Simulation summary

With HSE06, we obtain for the (010) surface of SrMgH4 (Cmc21) (13.3 Å film) a theoretical band gap of 3.82 eV.